## individual Pt adatom on Ru(0001) at +1.5% (tensile) in-plane biaxial strain
RPBE results
remark: not checked against measurements
hopping diffusion barrier in the easiest direction: 0.297 eV

## individual Ru adatom on Ag(111) at +3% (tensile) in-plane biaxial strain
RPBE results
remark: not checked against measurements
hopping diffusion barrier in the easiest direction: 0.020 eV

## single W adatom on a 1-ML pseudomorphic Rh overlayer on Cu(111)
RPBE results
remark: not checked against measurements; the added element's arrangement is assumed
hopping diffusion barrier in the easiest direction: 0.287 eV
barrier for exchange with a surface atom: 0.893 eV

## one adsorbed S atom on an Rh(100) substrate
RPBE results
remark: the same calculation in r2SCAN+rVV10 missed its lab check on barriers
hopping diffusion barrier in the easiest direction: 1.012 eV

## one adsorbed Pt atom on an W(100) substrate
r2SCAN+rVV10 results
remark: this method missed its lab check on barriers; a lower route may have been missed; the slab's magnetism may be an artefact
hopping diffusion barrier in the easiest direction: 0.842 eV

## single Ni atom adsorbed on Mo(110) at a biaxial strain of −1.5%
r2SCAN+rVV10 results
remark: not checked against measurements
hopping diffusion barrier in the easiest direction: 0.424 eV